Calculated properties

Calculations on Cs2TlBiBr6 in Fm-3m with r2SCAN+rVV10 yield a hole effective mass in the heaviest direction of 0.16 m₀, a splitting between the top two valence bands at the VBM of 1.98 eV, a minimum energy separation to the next conduction band for states near the CBM of 0.00 eV, a minimum VB1–VB2 splitting over states near the VBM of 1.89 eV and a larger of the average electron and hole effective masses of 0.29 m₀. With r2SCAN+rVV10, we obtain for VO₂F in Cc a lowest optic-mode frequency ω_opt,min of 101 cm^-1 and a maximum phonon frequency ω_max at Γ (with NAC) of 1049 cm^-1.